Simulation summary

We ran r2SCAN on CdNa3F6 [No. 146] (remark: doubtful: the average over energy may be far from the value at the Fermi level itself, and can even change the other way) and found that its DOS near E_F (about ±0.2 eV) is 1.032 states/eV per atom.

When Ag4Rh [No. 87] (uniaxial strain ε = +1.2% along [001]) is calculated with MS0, the cell volume per atom is 16 Å^3/atom.

When ordered GaAlTe0.5S1.5Se [No. 1] is calculated with HISS, the calculated E_gap is 3.4 eV.

We ran CHGNet 0.3.0 (machine-learned potential) on InCuSSe [No. 24] (uniaxial strain ε = -1.5% along [001]) and found that its strain energy E_s is 0.211 meV per atom and its uniaxial stress (tension positive) is -0.198 GPa.